First-principles data

With r2SCAN, we obtain for Na₂BaCuGaSi₃ in No. 31 (temperature: 300, carriers: electrons, doping: 19) a ratio of the best axis's peak power factor with electrons at 300 K by AMSET to the worst axis's at that doping of 27.7, an electrons' deformation potential of 1.4 eV, an electronic permittivity, as AMSET was given it of 16.7, a static permittivity, as AMSET was given it of 25.6, a polar phonon's effective energy of 14 meV and a longitudinal modulus, as AMSET was given it of 66 GPa. With r2SCAN, we obtain for K₂CuVTe₄ in No. 70 (temperature: 300, carriers: electrons, doping: 19) a ratio of the best axis's peak power factor with electrons at 300 K by AMSET to the worst axis's at that doping of 124.3, a peak figure of merit with electrons at 300 K for an assumed lattice of 0.39, an electrons' deformation potential of 0.2 eV and an electronic permittivity, as AMSET was given it of 9.6.